r2SCAN meta-GGA gives Pt2B (No. 70) a plasma energy of 5.58 eV, a root-mean-square Fermi velocity of 7.57 ×10⁵ m/s, a ρ·λ of 13.1 ×10⁻¹⁶ Ω m², a min. plasma freq. of 5.42 eV, a largest principal plasma frequency of 5.87 eV and a ρ0λ along the best axis of 13.0 ×10⁻¹⁶ Ω m². r2SCAN meta-GGA predicts that Hf5GaSn3 (P63/mcm) has a plasma energy of 2.93 eV, a root-mean-square Fermi velocity of 3.59 ×10⁵ m/s, a ρ·λ of 22.4 ×10⁻¹⁶ Ω m², a min. plasma freq. of 2.36 eV, a largest principal plasma frequency of 3.82 eV and a ρ0λ along the best axis of 15.4 ×10⁻¹⁶ Ω m². r2SCAN meta-GGA gives ScHfRuGa (No. 99) a plasma energy of 3.10 eV, a root-mean-square Fermi velocity of 4.75 ×10⁵ m/s, a ρ·λ of 26.8 ×10⁻¹⁶ Ω m², a min. plasma freq. of 2.41 eV, a largest principal plasma frequency of 4.14 eV and a ρ0λ along the best axis of 15.6 ×10⁻¹⁶ Ω m². r2SCAN+rVV10 gives Tl3BiSn2Te6 (No. 12) a plasma energy of 2.46 eV, a root-mean-square Fermi velocity of 3.82 ×10⁵ m/s, a ρ·λ of 33.1 ×10⁻¹⁶ Ω m², a min. plasma freq. of 2.35 eV, a largest principal plasma frequency of 2.66 eV and a ρ0λ along the best axis of 29.9 ×10⁻¹⁶ Ω m².